DFT results

With r2SCAN, we obtain for a Zn atom (bonded to 4 O; 3.22 Å from the defect) at an O vacancy holding one H (charge -1; as H on metal; the missing O was bonded to 1 In, 1 Ga and 2 Zn; nearest metals Ga at 1.7 Å, Zn at 2.0 Å, Zn at 2.4 Å, In at 3.1 Å and Ga at 3.2 Å) in am-InGaZnO₄ (remark: such values missed their lab check; a learned potential made the glass; it may ionize in a larger cell; metals trap two of the electrons, and in HSE06 such forms are almost never as stable as charge +1) an electric quadrupole interaction constant C_Q(⁶⁷Zn) of 21.5 MHz and a quadrupolar asymmetry of 0.80.